Relaxed structures from a DFT study of the reaction O-Sn(NMe2)3* + H2O2 → O-Sn(NMe2)2(OOH)* + HNMe2 (co-reactant's ligand exchange; following O-H* + Sn(NMe2)4 → O-Sn(NMe2)3* + HNMe2; the grafted Sn is bonded to one O of the surface) on α-cristobalite SiO2(101) with 4.9 single silanols per nm²

They can include metastable forms, forms that only their symmetry keeps from distorting, and reference structures, such as a clean host or a free molecule. Many lattices were held, and may come from another functional. Learned potentials proposed many of the starting structures, and made any amorphous part.

A slab (6 C, 35 H, 3 N, 66 O, 32 Si and 1 Sn atoms), relaxed in r2SCAN+rVV10 with the first 40 atoms held:
143
Lattice="12.8567 0 0 -2.0524 12.6918 0 0 0 27.5" pbc="T T F"
H 7.08 2.814 6
H 3.353 5.987 6
H -0.375 9.16 6
H 8.755 12.333 6
H 1.73 0.184 6.474
H 10.859 3.357 6.474
H 7.132 6.53 6.474
H 3.405 9.703 6.474
O 5.86 1.102 7.332
O 2.133 4.275 7.332
O 11.262 7.448 7.332
O 7.535 10.621 7.332
Si 6.589 2.542 7.355
Si 2.862 5.715 7.355
Si -0.866 8.888 7.355
Si 8.264 12.061 7.355
Si 2.254 0.295 7.843
O 9.267 0.518 7.773
Si 11.383 3.467 7.843
O 5.539 3.691 7.773
Si 7.656 6.64 7.843
O 1.812 6.864 7.773
Si 3.929 9.813 7.843
O 10.941 10.037 7.773
O 0 2.816 7.898
O 9.129 5.989 7.898
O 5.402 9.162 7.898
O 1.675 12.335 7.898
Si 5.232 0.017 8.345
O 2.383 1.84 8.29
Si 1.505 3.19 8.345
O 11.512 5.013 8.29
Si 10.634 6.363 8.345
O 7.785 8.186 8.29
Si 6.907 9.536 8.345
O 4.058 11.358 8.29
O 7.806 2.577 8.414
O 4.078 5.75 8.414
O 0.351 8.923 8.414
O 9.481 12.096 8.414
Si 9.102 1.72 8.846
Si 5.38 4.892 8.847
O 10.41 2.67 8.868
O 6.681 5.849 8.866
Si 1.651 8.064 8.855
O 2.953 9.02 8.867
Si 10.778 11.238 8.853
O -0.775 12.193 8.868
O 5.246 0.645 9.841
O 1.534 3.813 9.83
O 10.683 7.01 9.822
O 6.933 10.175 9.827
O 8.855 1.153 10.334
O 5.206 4.291 10.336
O 10.565 10.664 10.35
O 1.469 7.477 10.354
O 9.277 5.304 11.219
O 5.483 8.516 11.242
O 1.745 11.675 11.235
Si 4.613 0.383 11.307
O 0.098 2.16 11.296
Si 0.898 3.566 11.286
Si 10.031 6.737 11.265
Si 6.277 9.927 11.277
O -0.121 4.777 11.616
O 8.989 7.918 11.613
O 5.27 11.13 11.635
O 3.619 1.599 11.705
Si 9.393 1.327 11.848
Si 5.723 4.524 11.852
Si 1.956 7.688 11.886
Si 11.063 10.852 11.879
O 10.856 0.66 11.967
O 7.195 3.907 12.094
O 3.429 7.072 12.134
O -0.325 10.221 12.078
O 5.839 6.094 12.191
O 9.571 2.886 12.252
Si 8.742 4.266 12.35
O 2.049 9.25 12.27
O -1.695 12.41 12.297
O 5.768 0.354 12.442
Si 12.363 1.088 12.357
O 2.075 3.605 12.391
O 11.187 6.766 12.4
Si 4.981 7.452 12.36
O 7.45 9.911 12.393
Si 1.215 10.636 12.367
O 8.365 0.582 12.838
Si 3.41 2.782 12.795
O 4.691 3.768 12.836
Si -0.35 5.899 12.758
Si 8.766 9.049 12.753
O 10.036 10.048 12.847
Si 5.071 12.23 12.815
O 0.917 6.901 12.856
O 12.454 1.822 13.808
O 8.952 4.961 13.817
O 1.444 11.326 13.785
O 5.196 8.06 13.85
H 9.865 4.946 14.141
H 6.102 8.289 14.101
O -0.691 5.168 14.179
H 8.675 7.382 14.234
O 8.458 8.322 14.182
O 3.113 2.225 14.285
H -0.36 4.266 14.281
O 5.017 11.578 14.281
H 12.513 1.267 14.603
H 2.005 1.1 14.658
H 4.295 11.014 14.665
H 2.133 8.87 14.805
O 1.697 0.182 14.925
H 3.76 1.723 14.902
H -1.056 10.264 15.009
H 6.303 0.519 15.56
H 3.621 8.316 15.562
C 2.737 8.942 15.713
Sn 1.554 11.638 15.708
N 3.153 10.33 15.945
O 0.715 0.427 15.978
H 5.908 2.183 16.037
H -0.322 8.954 15.966
C -0.852 9.915 16.025
N 4.295 0.852 16.163
C 5.733 1.123 16.266
H 11.038 9.738 16.513
H -1.073 12.293 16.524
H 2.161 8.527 16.556
N -0.107 10.939 16.776
H 4.883 9.836 17.015
H 2.498 1.341 17.179
H 3.741 2.598 17.191
C 3.961 10.415 17.157
H 6.116 0.938 17.279
C 3.573 1.516 17.257
H 4.251 11.447 17.359
H 3.452 10.01 18.046
C 0.187 10.499 18.136
H 3.924 1.184 18.246
H 0.775 9.57 18.173
H -0.751 10.316 18.676
H 0.737 11.275 18.677

A slab (6 C, 35 H, 3 N, 66 O, 32 Si and 1 Sn atoms), relaxed in r2SCAN+rVV10 with the first 40 atoms held:
143
Lattice="12.8567 0 0 -2.0524 12.6918 0 0 0 27.5" pbc="T T F"
H 7.08 2.814 6
H 3.353 5.987 6
H -0.375 9.16 6
H 8.755 12.333 6
H 1.73 0.184 6.474
H 10.859 3.357 6.474
H 7.132 6.53 6.474
H 3.405 9.703 6.474
O 5.86 1.102 7.332
O 2.133 4.275 7.332
O 11.262 7.448 7.332
O 7.535 10.621 7.332
Si 6.589 2.542 7.355
Si 2.862 5.715 7.355
Si -0.866 8.888 7.355
Si 8.264 12.061 7.355
Si 2.254 0.295 7.843
O 9.267 0.518 7.773
Si 11.383 3.467 7.843
O 5.539 3.691 7.773
Si 7.656 6.64 7.843
O 1.812 6.864 7.773
Si 3.929 9.813 7.843
O 10.941 10.037 7.773
O 0 2.816 7.898
O 9.129 5.989 7.898
O 5.402 9.162 7.898
O 1.675 12.335 7.898
Si 5.232 0.017 8.345
O 2.383 1.84 8.29
Si 1.505 3.19 8.345
O 11.512 5.013 8.29
Si 10.634 6.363 8.345
O 7.785 8.186 8.29
Si 6.907 9.536 8.345
O 4.058 11.358 8.29
O 7.806 2.577 8.414
O 4.078 5.75 8.414
O 0.351 8.923 8.414
O 9.481 12.096 8.414
Si 9.103 1.72 8.849
Si 5.38 4.892 8.846
O 10.409 2.672 8.867
O 6.681 5.85 8.866
Si 1.651 8.063 8.852
O 2.952 9.02 8.867
Si 10.779 11.239 8.852
O -0.774 12.193 8.867
O 5.248 0.65 9.837
O 1.528 3.81 9.831
O 10.687 7.015 9.819
O 6.919 10.181 9.827
O 8.877 1.153 10.342
O 5.207 4.292 10.335
O 1.465 7.454 10.339
O 10.567 10.666 10.348
O 9.273 5.308 11.205
O 5.463 8.531 11.242
O 1.727 11.698 11.231
Si 4.6 0.403 11.298
O 0.092 2.161 11.31
Si 0.889 3.568 11.286
Si 10.027 6.741 11.258
Si 6.266 9.937 11.282
O -0.131 4.782 11.608
O 8.982 7.921 11.6
O 3.609 1.629 11.673
O 5.265 11.139 11.665
Si 5.723 4.538 11.849
Si 9.401 1.338 11.861
Si 1.953 7.68 11.867
Si 11.064 10.853 11.878
O 10.863 0.678 12.018
O 7.192 3.918 12.097
O 3.423 7.063 12.127
O -0.325 10.219 12.08
O 5.844 6.11 12.177
O 2.055 9.251 12.209
O 9.569 2.9 12.258
Si 8.74 4.28 12.345
Si 1.219 10.633 12.348
O -1.688 12.406 12.305
O 5.755 0.378 12.432
Si 12.381 1.091 12.392
O 2.069 3.621 12.388
O 11.178 6.77 12.397
Si 4.971 7.457 12.354
O 7.443 9.907 12.393
Si 8.762 9.047 12.744
O 8.356 0.6 12.843
Si 3.412 2.802 12.777
O 4.683 3.796 12.834
Si -0.356 5.904 12.751
O 0.909 6.911 12.846
O 10.03 10.048 12.836
Si 5.054 12.26 12.822
O 12.51 1.804 13.846
O 8.956 4.991 13.804
O 5.179 8.059 13.849
O 1.508 11.271 13.778
H 9.869 4.969 14.129
H 6.085 8.282 14.104
O -0.69 5.174 14.173
H 8.671 7.37 14.214
O 8.469 8.314 14.174
O 3.243 2.222 14.279
H -0.365 4.268 14.273
O 4.979 11.643 14.309
H 2.515 1.552 14.454
H -0.116 1.26 14.622
H 2.336 8.987 14.684
H 4.233 11.132 14.691
H -1.3 10.286 14.902
O 1.857 0.213 15.01
H 4.051 1.377 15.544
H 3.684 8.484 15.689
H -0.606 8.861 15.711
C 2.733 9.025 15.699
Sn 1.278 11.57 15.701
H 6.311 0.394 15.786
C -1.112 9.826 15.874
O 0.83 0.489 16.022
N 2.963 10.416 16.11
H 10.769 9.618 16.331
N 4.311 0.81 16.375
H 6.015 2.041 16.403
H 2.044 8.491 16.375
C 5.774 0.981 16.53
H -1.214 12.284 16.478
N -0.347 10.74 16.732
H 2.504 1.385 17.305
H 4.553 10.07 17.436
H 6.082 0.672 17.529
C 3.575 1.404 17.514
C 3.517 10.432 17.458
H 3.896 2.44 17.663
H 3.531 11.441 17.874
H 0.468 9.198 17.98
C -0.081 10.151 18.036
H 2.959 9.787 18.157
H 3.789 0.835 18.422
H -1.03 9.948 18.551
H 0.495 10.84 18.662

A slab (6 C, 35 H, 3 N, 66 O, 32 Si and 1 Sn atoms), relaxed in r2SCAN+rVV10 with the first 40 atoms held:
143
Lattice="12.8567 0 0 -2.0524 12.6918 0 0 0 27.5" pbc="T T F"
H 7.08 2.814 6
H 3.353 5.987 6
H -0.375 9.16 6
H 8.755 12.333 6
H 1.73 0.184 6.474
H 10.859 3.357 6.474
H 7.132 6.53 6.474
H 3.405 9.703 6.474
O 5.86 1.102 7.332
O 2.133 4.275 7.332
O 11.262 7.448 7.332
O 7.535 10.621 7.332
Si 6.589 2.542 7.355
Si 2.862 5.715 7.355
Si -0.866 8.888 7.355
Si 8.264 12.061 7.355
Si 2.254 0.295 7.843
O 9.267 0.518 7.773
Si 11.383 3.467 7.843
O 5.539 3.691 7.773
Si 7.656 6.64 7.843
O 1.812 6.864 7.773
Si 3.929 9.813 7.843
O 10.941 10.037 7.773
O 0 2.816 7.898
O 9.129 5.989 7.898
O 5.402 9.162 7.898
O 1.675 12.335 7.898
Si 5.232 0.017 8.345
O 2.383 1.84 8.29
Si 1.505 3.19 8.345
O 11.512 5.013 8.29
Si 10.634 6.363 8.345
O 7.785 8.186 8.29
Si 6.907 9.536 8.345
O 4.058 11.358 8.29
O 7.806 2.577 8.414
O 4.078 5.75 8.414
O 0.351 8.923 8.414
O 9.481 12.096 8.414
Si 9.098 1.722 8.84
O 10.412 2.664 8.87
Si 5.381 4.89 8.85
O 6.682 5.849 8.866
Si 1.653 8.065 8.859
O 2.956 9.019 8.866
Si 10.776 11.239 8.854
O -0.774 12.191 8.868
O 5.251 0.643 9.84
O 1.532 3.816 9.828
O 10.69 6.994 9.829
O 6.947 10.175 9.823
O 8.805 1.163 10.322
O 5.222 4.281 10.339
O 1.48 7.499 10.366
O 10.546 10.691 10.358
O 9.36 5.209 11.21
O 5.574 8.425 11.212
O 1.837 11.599 11.229
Si 4.658 0.332 11.313
O 0.223 2.069 11.292
Si 0.952 3.521 11.299
Si 10.073 6.665 11.278
Si 6.318 9.862 11.272
O -0.11 4.674 11.685
O 9.003 7.812 11.658
O 5.272 11.023 11.656
O 10.896 0.611 11.771
Si 9.418 1.262 11.806
O 3.635 1.505 11.754
Si 5.764 4.462 11.855
Si 1.987 7.662 11.9
Si 11.078 10.802 11.883
O -0.294 10.194 11.985
O 7.249 3.854 12.059
O 3.473 7.064 12.103
O 5.862 6.024 12.241
Si 12.366 1.016 12.294
O 9.618 2.799 12.303
Si 8.794 4.198 12.349
O 5.845 0.322 12.415
O 2.162 3.59 12.361
O 11.233 6.689 12.404
Si 5.03 7.402 12.351
O 2.052 9.21 12.359
O 7.506 9.869 12.369
Si 1.226 10.606 12.363
O -1.696 12.343 12.401
O 8.452 0.465 12.816
Si 3.449 2.714 12.817
O 4.763 3.662 12.832
Si -0.307 5.834 12.807
O 0.979 6.816 12.848
Si 8.793 8.98 12.762
O 10.087 9.947 12.838
Si 5.118 12.16 12.803
O 12.256 1.697 13.785
H 11.688 2.481 13.8
O 8.99 4.903 13.81
O 5.243 8.058 13.823
O 1.324 11.377 13.761
H 6.159 8.204 14.102
H 9.896 4.924 14.152
O -0.66 5.166 14.24
O 8.428 8.301 14.2
O 3.087 2.237 14.311
H 8.723 7.391 14.33
O 5.023 11.545 14.285
H 4.39 10.837 14.565
H 0.018 4.628 14.721
H 3.575 1.545 14.9
H 2.06 8.565 14.925
H -1.184 11.628 14.944
H 1.903 3.176 15.089
H 6.182 0.678 15.379
H 0.133 2.005 15.395
O 1.135 3.608 15.546
H 3.612 8.01 15.556
Sn 1.711 11.392 15.677
C 2.763 8.67 15.755
N 3.251 10.055 15.843
H 5.594 2.235 16.003
C -1.27 11.351 15.998
N 4.184 0.688 16.081
H 10.775 10.616 16.08
C 5.575 1.148 16.153
O 0.509 2.459 16.178
N -0.028 10.764 16.477
H -1.57 12.248 16.566
H 2.262 8.338 16.676
H 5.048 9.564 16.793
C 4.182 10.216 16.962
H 4.548 11.243 17.009
H 2.363 0.898 17.145
H 6.03 0.937 17.131
C 3.406 1.21 17.215
H 3.417 2.306 17.18
H 3.745 9.942 17.934
C -0.059 10.442 17.892
H -0.842 9.696 18.084
H 3.819 0.896 18.184
H 0.893 10.005 18.211
H -0.27 11.314 18.533

A slab (6 C, 35 H, 3 N, 66 O, 32 Si and 1 Sn atoms), relaxed in r2SCAN+rVV10 with the first 40 atoms held:
143
Lattice="12.8567 0 0 -2.0524 12.6918 0 0 0 27.5" pbc="T T F"
H 7.08 2.814 6
H 3.353 5.987 6
H -0.375 9.16 6
H 8.755 12.333 6
H 1.73 0.184 6.474
H 10.859 3.357 6.474
H 7.132 6.53 6.474
H 3.405 9.703 6.474
O 5.86 1.102 7.332
O 2.133 4.275 7.332
O 11.262 7.448 7.332
O 7.535 10.621 7.332
Si 6.589 2.542 7.355
Si 2.862 5.715 7.355
Si -0.866 8.888 7.355
Si 8.264 12.061 7.355
Si 2.254 0.295 7.843
O 9.267 0.518 7.773
Si 11.383 3.467 7.843
O 5.539 3.691 7.773
Si 7.656 6.64 7.843
O 1.812 6.864 7.773
Si 3.929 9.813 7.843
O 10.941 10.037 7.773
O 0 2.816 7.898
O 9.129 5.989 7.898
O 5.402 9.162 7.898
O 1.675 12.335 7.898
Si 5.232 0.017 8.345
O 2.383 1.84 8.29
Si 1.505 3.19 8.345
O 11.512 5.013 8.29
Si 10.634 6.363 8.345
O 7.785 8.186 8.29
Si 6.907 9.536 8.345
O 4.058 11.358 8.29
O 7.806 2.577 8.414
O 4.078 5.75 8.414
O 0.351 8.923 8.414
O 9.481 12.096 8.414
Si 1.652 8.068 8.849
Si 10.775 11.237 8.843
Si 9.108 1.719 8.856
O 10.409 2.676 8.865
Si 5.377 4.89 8.854
O 6.681 5.846 8.867
O 2.956 9.021 8.865
O -0.775 12.188 8.868
O 5.261 0.651 9.835
O 1.465 3.838 9.825
O 10.696 7.015 9.811
O 6.958 10.157 9.837
O 5.178 4.306 10.349
O 1.469 7.496 10.349
O 10.518 10.629 10.315
O 8.939 1.151 10.36
O 9.308 5.257 11.178
Si 10.044 6.699 11.241
O 5.532 8.447 11.219
O 1.772 11.647 11.191
Si 4.625 0.363 11.293
O 0.179 2.123 11.339
Si 0.902 3.574 11.315
Si 6.31 9.867 11.282
O 8.963 7.857 11.573
O 3.622 1.559 11.7
O 5.296 11.059 11.653
O -0.14 4.731 11.757
Si 11.082 10.788 11.818
Si 9.446 1.321 11.892
Si 5.706 4.482 11.871
Si 1.969 7.702 11.874
O -0.306 10.132 11.92
O 7.197 3.89 12.041
O 10.919 0.697 12.105
O 3.434 7.063 12.097
O -1.635 12.337 12.237
O 9.561 2.879 12.318
O 2.148 3.648 12.332
Si 8.734 4.261 12.328
O 5.815 6.045 12.271
O 2.092 9.263 12.285
Si 1.194 10.613 12.299
O 5.795 0.313 12.413
Si 12.468 1.041 12.411
O 11.19 6.763 12.369
Si 4.981 7.423 12.352
O 7.462 9.816 12.428
Si 8.814 8.979 12.724
O 8.396 0.531 12.832
Si 3.395 2.734 12.8
Si -0.343 5.937 12.822
O 0.929 6.936 12.84
O 10.068 9.991 12.808
Si 5.095 12.196 12.793
O 4.721 3.672 12.862
O 1.247 11.362 13.715
O 8.891 5.033 13.768
O 5.154 8.101 13.824
O -0.209 1.591 13.924
H 8.571 7.243 14.093
H 6.033 8.42 14.06
H 0.676 1.896 14.174
O 2.941 2.168 14.238
H 9.762 4.956 14.184
O 8.657 8.208 14.168
O -0.616 5.323 14.299
O 4.985 11.55 14.272
H 4.365 10.816 14.475
H 3.421 1.477 14.778
H -1.276 11.516 14.785
H 1.946 8.45 14.867
H -0.61 6.022 14.974
O -0.809 7.967 15.309
H 10.145 8.109 15.33
H 6.03 0.547 15.521
H 3.502 7.898 15.484
H -0.482 8.867 15.602
Sn 1.595 11.266 15.63
C 2.652 8.553 15.695
N 3.135 9.937 15.795
C -1.395 11.206 15.825
H 10.598 10.533 15.884
O 10.786 7.882 16.034
N 3.996 0.543 16.105
H 5.395 2.103 16.09
C 5.375 1.018 16.255
N -0.196 10.497 16.29
H -1.624 12.098 16.426
H 2.158 8.206 16.616
H 4.928 9.438 16.742
C 4.065 10.092 16.913
H 2.101 0.745 17.019
H 4.434 11.119 16.966
H 3.127 2.18 17.083
C 3.13 1.085 17.155
H 5.777 0.826 17.261
C -0.275 10.186 17.719
H -1.128 9.521 17.895
H 3.63 9.815 17.886
H 0.629 9.661 18.045
H 3.463 0.813 18.167
H -0.405 11.081 18.347

A slab (6 C, 35 H, 3 N, 66 O, 32 Si and 1 Sn atoms), relaxed in r2SCAN+rVV10 with the first 40 atoms held:
143
Lattice="12.8567 0 0 -2.0524 12.6918 0 0 0 27.5" pbc="T T F"
H 7.08 2.814 6
H 3.353 5.987 6
H -0.375 9.16 6
H 8.755 12.333 6
H 1.73 0.184 6.474
H 10.859 3.357 6.474
H 7.132 6.53 6.474
H 3.405 9.703 6.474
O 5.86 1.102 7.332
O 2.133 4.275 7.332
O 11.262 7.448 7.332
O 7.535 10.621 7.332
Si 6.589 2.542 7.355
Si 2.862 5.715 7.355
Si -0.866 8.888 7.355
Si 8.264 12.061 7.355
Si 2.254 0.295 7.843
O 9.267 0.518 7.773
Si 11.383 3.467 7.843
O 5.539 3.691 7.773
Si 7.656 6.64 7.843
O 1.812 6.864 7.773
Si 3.929 9.813 7.843
O 10.941 10.037 7.773
O 0 2.816 7.898
O 9.129 5.989 7.898
O 5.402 9.162 7.898
O 1.675 12.335 7.898
Si 5.232 0.017 8.345
O 2.383 1.84 8.29
Si 1.505 3.19 8.345
O 11.512 5.013 8.29
Si 10.634 6.363 8.345
O 7.785 8.186 8.29
Si 6.907 9.536 8.345
O 4.058 11.358 8.29
O 7.806 2.577 8.414
O 4.078 5.75 8.414
O 0.351 8.923 8.414
O 9.481 12.096 8.414
Si 9.098 1.72 8.841
Si 5.38 4.891 8.847
O 10.41 2.666 8.868
O 6.681 5.848 8.866
Si 1.652 8.064 8.859
O 2.955 9.019 8.867
Si 10.777 11.244 8.857
O -0.768 12.187 8.867
O 1.576 3.813 9.83
O 10.682 7.004 9.823
O 6.954 10.17 9.823
O 5.242 0.614 9.855
O 8.812 1.142 10.314
O 5.201 4.277 10.329
O 1.469 7.49 10.364
O 10.539 10.75 10.382
O 0.187 2.051 11.18
O 9.282 5.273 11.208
O 5.508 8.473 11.203
Si 4.653 0.332 11.335
Si 0.931 3.492 11.267
Si 10.045 6.702 11.268
Si 6.288 9.892 11.262
O 1.809 11.609 11.302
O -0.129 4.666 11.604
O 9.014 7.884 11.64
O 5.272 11.089 11.608
O 3.64 1.527 11.749
O 10.875 0.636 11.82
Si 9.399 1.295 11.807
Si 5.724 4.492 11.845
Si 1.949 7.645 11.905
Si 11.043 10.868 11.914
O -0.341 10.237 12.033
O 7.197 3.872 12.073
O 3.442 7.069 12.125
O 9.577 2.849 12.228
O 5.841 6.06 12.192
Si 12.339 1.104 12.295
Si 8.745 4.229 12.333
Si 5 7.43 12.34
O 2.074 3.509 12.411
O 11.218 6.699 12.381
O 1.991 9.193 12.367
O 7.455 9.877 12.383
Si 1.191 10.6 12.414
O 5.822 0.325 12.455
O -1.711 12.412 12.468
Si -0.342 5.796 12.744
O 8.423 0.519 12.819
Si 3.431 2.721 12.824
O 4.692 3.731 12.825
O 0.937 6.785 12.841
Si 8.767 9.022 12.765
Si 5.12 12.176 12.807
O 10.031 10.03 12.861
O 12.259 1.967 13.665
O 8.947 4.915 13.804
O 5.24 8.062 13.814
O 1.269 11.301 13.85
H -0.568 4.077 14.114
H 9.854 4.894 14.143
O -0.685 5.041 14.149
H 6.152 8.266 14.066
O 8.438 8.308 14.194
O 3.172 2.187 14.331
H 8.681 7.377 14.275
O 5.086 11.504 14.255
H -0.729 12.592 14.314
H -0.088 1.683 14.465
H 4.4 10.869 14.642
H 2.305 8.655 14.79
H 3.745 1.546 14.906
H 1.829 1.857 15.114
H -0.102 9.133 15.222
O 1.448 -0.001 15.281
H 6.293 0.504 15.371
O 1.058 1.37 15.547
H 3.771 8.119 15.603
C 2.907 8.781 15.693
H -1.438 10.219 15.661
N 3.377 10.174 15.796
Sn 1.715 11.42 15.769
H 5.834 2.133 15.913
N 4.321 0.7 16.136
C 5.746 1.06 16.131
C -0.607 9.62 16.062
H 2.307 8.482 16.563
H -1.037 8.827 16.689
H 5.076 9.637 16.898
N 0.337 10.394 16.865
C 4.219 10.316 16.989
H 6.219 0.879 17.106
H 4.611 11.332 17.062
H 3.739 2.411 17.204
H 2.603 1.063 17.329
C 3.661 1.32 17.294
H -1.104 11.792 17.629
H 3.691 10.06 17.921
C -0.337 11.074 17.959
H 4.135 1.029 18.242
H -0.834 10.323 18.586
H 0.384 11.6 18.591

A slab (6 C, 35 H, 3 N, 66 O, 32 Si and 1 Sn atoms), relaxed in r2SCAN+rVV10 with the first 40 atoms held:
143
Lattice="12.8567 0 0 -2.0524 12.6918 0 0 0 27.5" pbc="T T F"
H 7.08 2.814 6
H 3.353 5.987 6
H -0.375 9.16 6
H 8.755 12.333 6
H 1.73 0.184 6.474
H 10.859 3.357 6.474
H 7.132 6.53 6.474
H 3.405 9.703 6.474
O 5.86 1.102 7.332
O 2.133 4.275 7.332
O 11.262 7.448 7.332
O 7.535 10.621 7.332
Si 6.589 2.542 7.355
Si 2.862 5.715 7.355
Si -0.866 8.888 7.355
Si 8.264 12.061 7.355
Si 2.254 0.294 7.843
O 9.266 0.518 7.774
Si 11.383 3.467 7.843
O 5.539 3.691 7.774
Si 7.656 6.64 7.843
O 1.812 6.864 7.774
Si 3.929 9.813 7.843
O 10.942 10.037 7.774
O 0 2.816 7.898
O 9.129 5.989 7.898
O 5.402 9.162 7.898
O 1.675 12.335 7.898
Si 5.232 0.017 8.345
O 2.383 1.84 8.29
Si 1.505 3.19 8.345
O 11.512 5.013 8.29
Si 10.634 6.363 8.345
O 7.785 8.186 8.29
Si 6.907 9.536 8.345
O 4.058 11.358 8.29
O 7.806 2.577 8.414
O 4.078 5.75 8.414
O 0.351 8.923 8.414
O 9.48 12.096 8.414
Si 10.776 11.24 8.839
Si 9.107 1.719 8.856
O 10.409 2.677 8.867
Si 5.374 4.89 8.854
O 6.681 5.843 8.869
Si 1.653 8.067 8.851
O 2.957 9.02 8.867
O -0.774 12.19 8.869
O 5.263 0.661 9.83
O 1.499 3.856 9.813
O 10.679 6.988 9.828
O 6.96 10.137 9.847
O 5.147 4.305 10.345
O 10.523 10.642 10.313
O 8.94 1.147 10.359
O 1.472 7.5 10.355
O 9.232 5.306 11.249
O 5.553 8.417 11.246
O 1.804 11.627 11.17
Si 4.635 0.353 11.287
O 0.148 2.14 11.258
Si 0.902 3.573 11.281
Si 10.028 6.717 11.272
Si 6.325 9.843 11.299
O 9.014 7.925 11.614
O 3.61 1.527 11.709
O -0.136 4.742 11.699
O 5.298 11.033 11.658
Si 11.1 10.827 11.806
Si 9.44 1.323 11.893
Si 5.685 4.449 11.866
Si 1.98 7.7 11.878
O -0.296 10.153 11.908
O 7.165 3.823 11.997
O 10.922 0.716 12.11
O 3.44 7.053 12.103
O -1.602 12.385 12.201
O 9.541 2.882 12.317
O 2.118 3.613 12.332
O 5.813 6.005 12.292
O 2.091 9.256 12.302
Si 1.207 10.617 12.29
O 5.809 0.312 12.4
Si 12.475 1.073 12.364
Si 8.683 4.247 12.354
O 11.187 6.724 12.394
Si 4.991 7.393 12.372
O 7.461 9.808 12.459
O 8.406 0.51 12.833
Si 3.372 2.705 12.801
Si -0.324 5.926 12.787
O 0.936 6.929 12.844
Si 8.847 9.036 12.784
O 10.086 10.076 12.817
Si 5.1 12.18 12.787
O 4.692 3.648 12.861
O 1.258 11.393 13.69
O 8.878 4.867 13.845
O -0.163 1.682 13.856
O 5.149 8.056 13.852
H 8.653 5.793 14.003
H 0.755 1.886 14.1
H 6.039 8.301 14.132
O 2.896 2.146 14.237
O 8.718 8.314 14.233
O -0.466 5.338 14.307
O 4.965 11.538 14.269
H 11.733 4.641 14.423
H 4.345 10.802 14.434
H 9.574 8.283 14.72
H -1.309 11.873 14.727
H 3.357 1.453 14.796
H 1.748 8.434 14.883
O 11.323 8.323 15.12
H 5.928 0.503 15.446
H 3.334 7.865 15.409
H -0.999 9.126 15.391
H -0.813 6.643 15.578
Sn 1.479 11.254 15.623
C 2.492 8.509 15.68
H 10.425 10.902 15.688
C -1.502 11.483 15.729
N 2.976 9.889 15.814
N 3.92 0.522 16.115
H 5.339 2.061 16.058
C 5.312 0.975 16.212
O -1.131 7.373 16.15
N -0.402 10.611 16.164
H -1.672 12.331 16.406
H 2.037 8.125 16.606
H 4.786 9.378 16.718
C 3.919 10.019 16.922
H 4.282 11.047 17
H 2.076 0.736 17.127
H 3.109 2.167 17.127
H 5.752 0.766 17.197
C 3.111 1.073 17.204
C -0.563 10.203 17.562
H -1.49 9.627 17.666
H 0.26 9.549 17.863
H 3.5 9.71 17.892
H 3.497 0.805 18.199
H -0.615 11.058 18.254
